[r2SCAN-D4//ωB97X-D3(BJ)] gas-phase dissociative ionization e⁻ + Si(tBu)F2 → Si(tBu)F⁺ + F + 2 e⁻ (remark: not checked against measurements): minimum energy thermochemically required for the reaction at 0 K = 13.26 eV
[r2SCAN-D4//ωB97X-D3(BJ)] gas-phase dissociative electron attachment e⁻ + SiMe3(nPr) → SiMe3 + nPr⁻ (remark: not checked against measurements): minimum energy thermochemically required for the reaction at 0 K = 3.65 eV
[B2GP-PLYP-D3(BJ)//ωB97X-D3(BJ)] gas-phase electron–SeO2(OH)2 collision process yielding the SeO(OH)2⁺ fragment ion, a neutral O atom and 2 free electrons (remark: not checked against measurements): minimum energy thermochemically required for the reaction at 0 K = 13.03 eV
[PBE0-D3(BJ)//ωB97X-D3(BJ)] gas-phase ion-pair formation e⁻ + Zn(OH)(iPr-amd) → Zn(iPr-amd)⁺ + OH⁻ + e⁻, iPr-amd: N,N'-diisopropylacetamidinato (remark: not checked against measurements): minimum energy thermochemically required for the reaction at 0 K = 8.92 eV